At the rev-vdW-DF2 level, a two-dimensional structure of silicon carbide [P6̄m2] (number of layers: 1) shows a cleavage energy of 0.44 J/m^2.
At the r2SCAN+D3(BJ) level, a two-dimensional structure of α-bismuth selenide (3-layer-thick film) shows a cleavage energy of 0.32 J/m^2.
At the PBE+D3(BJ) level, a two-dimensional structure of HfSeTe [P3m1] (2-layer-thick film) shows a cleavage energy of 0.47 J/m^2.
At the PBE+D3(BJ) level, a two-dimensional structure of BiAsSe₂Te [R3m] (2-layer-thick film) shows a cleavage energy of 0.44 J/m^2.
At the PET-OMat-S+D3(BJ) (machine-learned potential) level, a two-dimensional structure of antimony selenide [Pnma] (2-layer-thick film) shows a cleavage energy of 0.53 J/m^2.
At the PBE+D3(BJ) level, a sheet of 3R-MoSSe [R3m] (2 layers) shows a cleavage energy of 0.61 J/m^2.
At the MACE-MPA-0+D3(BJ) (machine-learned potential) level, a two-dimensional structure of Bi₂Sb₄Te₉ [Cm] (number of layers: 1) shows a cleavage energy of 0.50 J/m^2.
At the PBE+D3(BJ) level, a two-dimensional structure of copper(I) iodide [P3m1] (number of layers: 1) shows a cleavage energy of 0.33 J/m^2.